Simulation summary

NaTl2VCl6 [C2/m] was studied in r²SCAN+U+rVV10 shifted to the HSE06 gap, where its refractive index in the long-wavelength limit equals 1.86, its clamped-ion dielectric permittivity ε(∞) equals 3.47, its refractive index at 589 nm equals 1.91, its long-wavelength refractive-index anisotropy equals 0.048, its birefringence at 589 nm equals 0.058 and its Abbe's number equals 26.